AgPd2Zn in No. 225, on the lattice of MgPd2Ag / AM05 / density of states within about 0.2 eV of the Fermi level 0.206 states/eV per atom / mean Fermi velocity 8.900 10⁵ m/s
GeS2 in P42/nmc, +3% uniaxial strain along [001] / r2SCAN0 / calculated smallest direct gap 3.625 eV
Ga5Mn2 in No. 127, -4.5% biaxial strain in the (001) plane / hybrid DFT (HSE06) / calculated band gap 0.00 eV
CdS2Se2Zn3 in No. 25 / DFT (r2SCAN) / hole mass (harmonic mean over directions) 0.365 m_e / shear modulus (Hill average) 26.79 GPa / Young's modulus (Hill average) 70.93 GPa / Poisson's ratio (Hill average) 0.324 / longitudinal speed of sound in a polycrystal 4.582 km/s
Al3Ca2MgPt4 in No. 115 / MACE-MPA-0 (machine-learned potential) / shear modulus (Hill average) 22.72 GPa / Young's modulus (Hill average) 62.55 GPa / elastic constant C11 116.4 GPa / elastic constant C12 48.44 GPa / elastic constant C13 81.32 GPa / elastic constant C33 125.4 GPa
InN4Sc2Y in No. 47 / optB88-vdW / formation energy -1.53 eV/atom
AsGa4NSb2 in No. 156 / DFT-PBEsol / volume 22.6 Å³/atom
Br6GeK2 in No. 87 / SevenNet-l3i5 (machine-learned potential) / formation energy -1.19 eV/atom